gas-phase reaction RuOF2 → RuF2 + O
functional: CCSD(T)//PBE0-D3(BJ)
remark: not checked against measurements; a ground state's spin is unsure; spin-orbit coupling is treated only roughly
ΔHr(T = 298 K): 412.6 kJ mol⁻¹

Rh(CH2CHCH2)3 + HCl → Rh(CH2CHCH2)2Cl + CH3CHCH2 (gas-phase protonolysis)
functional: PBE0-D3(BJ)//ωB97X-D3(BJ)
remark: the same calculation in ωB97M-V missed its lab check on transition metals' reaction enthalpies
ΔHr(T = 298 K): -41.8 kJ mol⁻¹

Pt(CH3)2 + N2O → PtO(CH3)2 + N2 (O transfer, gas phase)
functional: r2SCAN-D4//ωB97X-D3(BJ)
remark: the same calculation in ωB97M-V missed its lab check on transition metals' reaction enthalpies
ΔHr(T = 298 K): -79.3 kJ mol⁻¹

gas-phase reaction Ta(CH3)3Cl2 → Ta(CH2)(CH3)Cl2 + CH4
functional: r2SCAN-D4//PBE0-D3(BJ)
remark: not checked against measurements
ΔHr(T = 298 K): 63.1 kJ mol⁻¹

gas-phase reaction PMe3 + HF → PMe2F + CH4
functional: ωB97M-V//PBE0-D3(BJ)
298 K reaction enthalpy: -68.7 kJ mol⁻¹
ΔGr at 298 K and 1 bar: -72 kJ mol⁻¹
ΔGr at 500 K and 1 bar: -73 kJ mol⁻¹
ΔGr at 700 K and 1 bar: -74 kJ mol⁻¹

the gas-phase reaction MoCp(CO)2(NO) → Mo(CO)2(NO) + Cp
functional: r2SCAN+rVV10//PBE0-D3(BJ)
remark: not checked against measurements
ΔHr(T = 298 K): 479.2 kJ mol⁻¹

gas-phase reaction IrH(CO)4 → Ir(CO)4 + H
functional: r2SCAN-D4//PBE0-D3(BJ)
remark: not checked against measurements
ΔHr(T = 298 K): 296.7 kJ mol⁻¹

gas-phase reaction Hf(CH3)2Cp2 → Hf(CH2)Cp2 + CH4
functional: optB88-vdW//PBE0-D3(BJ)
remark: not checked against measurements
ΔHr(T = 298 K): 164.1 kJ mol⁻¹

gas-phase reaction Hf(CH3O)(MeCp)2(CH3) → Hf(CH3O)(MeCp)2 + CH3
functional: optB88-vdW//PBE0-D3(BJ)
remark: not checked against measurements
ΔHr(T = 298 K): 268.1 kJ mol⁻¹

gas-phase reaction Si(CH3)3(OC(CH3)(CHC(CH3)(O))) → Si(CH2)(CH3)(OC(CH3)(CHC(CH3)(O))) + CH4
functional: RPBE//PBE0-D3(BJ)
remark: not checked against measurements
ΔHr(T = 298 K): 94.8 kJ mol⁻¹

gas-phase reaction Co(CO)3(NO) → Co(CO)3 + NO
functional: rev-vdW-DF2//PBE0-D3(BJ)
remark: not checked against measurements
ΔHr(T = 298 K): 304.6 kJ mol⁻¹

gas-phase reaction TeH(CF3) → Te + CHF3
functional: ωB97M-V//PBE0-D3(BJ)
remark: not checked against measurements; spin-orbit coupling is treated only roughly
298 K reaction enthalpy: 42.2 kJ mol⁻¹
ΔGr at 298 K and 1 bar: 10 kJ mol⁻¹
ΔGr at 500 K and 1 bar: -12 kJ mol⁻¹
ΔGr at 700 K and 1 bar: -33 kJ mol⁻¹

gas-phase reaction Sr(OEt)2 → SrH(OEt) + MeCHO
functional: PBE0-D3(BJ)
remark: not checked against measurements
298 K reaction enthalpy: 226.3 kJ mol⁻¹
reaction entropy at 298 K and 1 bar: 165 J/(mol K)

TaF5 + N2H4 → Ta(NH2NH)F4 + HF (gas-phase protonolysis)
functional: CCSD(T)//ωB97X-D3(BJ)
remark: the same calculation in ωB97M-V missed its lab check on transition metals' reaction enthalpies
ΔHr(T = 298 K): 21.3 kJ mol⁻¹

gas-phase protolysis Al(CH3CH(CH3)O)(CH3)2 + HCl → Al(CH3CH(CH3)O)(CH3)Cl + CH4
functional: PBE0-D3(BJ)//ωB97X-D3(BJ)
ΔHr(T = 298 K): -167.0 kJ mol⁻¹

addition reaction MoO2Br2 + NH3 → Mo(NH2O)(OH)Br2 in the gas phase
functional: r2SCAN-D4//ωB97X-D3(BJ)
remark: not checked against measurements
ΔHr(T = 298 K): 217.3 kJ mol⁻¹